| compound | case | functional | remark | thermodynamic transition level ε(+4/+3) relative to the valence band maximum of amorphous InGaZnO4 [eV] |
|---|---|---|---|---|
| near-interface Ga vacancy with 3 added H in an amorphous Al2O3/amorphous InGaZnO4 stack | 2.2 Å into the amorphous InGaZnO4 from interface 1 | TASK | one site in one model; the glass itself may hold the carrier; includes a wider rearrangement of the stack; an unsure charge correction; the same calculation in HSE06 missed its lab check | 0.37 |